First-principles data

Crystal & System & Theory & Remark & Result \\
\hline
α-quartz SiO2(0001) with a geminal silanol density of 9.7 nm⁻² & etch step (*O)2SiF2 + HCl(g) + NH3(g) → (*O)SiClF2 + *OH + NH3(g) (HCl breaking the Si-O back bond, with NH3 as the proton's relay), simulation cell of 1.44 nm² & HSE06-D3(BJ)//r2SCAN+rVV10 with a CCSD(T) cluster correction & not checked against measurements; a better way to the gas may need less & desorption energy of the gas-phase product 0.47 eV \\
β-Si3N4(0001) surface with 6.0 NH2 and 6.0 NH groups per nm² & etch step (*N)2(*NH)SiF + HF(g) + HF(g) → (*N)(*NH)SiF2 + *NH + HF(g) (HF breaking the Si-N back bond (to *N), with a second HF as the proton's relay), surface area of 1.50 nm² per cell & HSE06-D3(BJ)//r2SCAN+rVV10 & not checked against measurements; a better way to the gas may need less & E_des of the gaseous product 0.32 eV \\